Computed values

ordered CaTa₀.₁₂₅Nb₀.₈₇₅O₄ [P1, No. 1]
functional: r2SCAN meta-GGA
formation energy: -2.88 eV per atom

Sr24Ca7HgO32 [R3m], no spin
functional: PBE0
formation energy: -2.73 eV per atom

Dy₃Co₂In₂ [Cmmm, No. 65]
functional: r2SCAN meta-GGA
formation energy: -0.43 eV per atom

RhIn₃ [P4₂/mnm, No. 136]
functional: r2SCAN meta-GGA
formation energy: -0.39 eV per atom

Cu₂HfSn [Fm-3m, No. 225]
functional: r2SCAN meta-GGA
formation energy: -0.08 eV per atom

Li₂IrIn [F-43m, No. 216]
functional: GGA-PBEsol
formation energy: -0.25 eV per atom

Li₉V₅Si₂O₁₆ [P-1, No. 2]
functional: r²SCAN+U
formation energy: -2.56 eV per atom

Bi₂SbTe [R-3m, No. 166]
functional: r²SCAN+rVV10
formation energy: -0.04 eV per atom